formula	symmetry	theory	mean electron mass [m_e]
ordered In0.25Al0.75As0.25Sb0.75	R3m	MS0	0.08
BeZn2CdSe4	P-42m	MN15-L	0.18